Compound & Method & Remark & Result \\
\hline
gas-phase reaction Ti(N(CH3)2)3Cp → Ti(N(CH3)2)2Cp + N(CH3)2 & PBE0-D3(BJ) & not checked against measurements & reaction enthalpy at 298 K 256.2 kJ/mol; reaction entropy at 298 K and 1 bar 202 J/(mol K) \\
the gas-phase reaction NiO → Ni + O & CCSD(T)//PBE0-D3(BJ) & not checked against measurements; a large T1 diagnostic; the program warned about an electronic state; a ground state's spin is unsure & reaction enthalpy at 298 K 362.0 kJ/mol \\
gas-phase reaction Al(C2H5)2F → Al(C2H5)2 + F & RPBE//PBE0-D3(BJ) & not checked against measurements & reaction enthalpy at 298 K 632.0 kJ/mol \\
gas-phase reaction Al(C2H5)2Br → Al(C2H5)(CH2)Br + CH3 & rev-vdW-DF2//PBE0-D3(BJ) & not checked against measurements & reaction enthalpy at 298 K 342.9 kJ/mol \\